Computed values

Experimentally, V3Al (phase not stated) has a band gap of 0 eV (a metal, no gap).
Task: estimate the HSE06 result for V3Al in Cmmm.
Answer: calculated band gap 0.00 eV

Task: estimate the r2SCAN result for the (010) surface of HfZr3S6 in C2/m (10.7 Å film).
Answer: density of states within about 0.2 eV of the Fermi level 0.484 states/eV per atom

Q: What does PBEsol give for the (100) surface of TaV5C4 in C2/m (18.4 Å film)?
A: The work function is 4.44 eV.

Task: estimate the HSE12s result for the (100) face of tetragonal GaCoFe in I4mm (film 7.1 angstroms in thickness).
Answer: net moment 1.71 μB per atom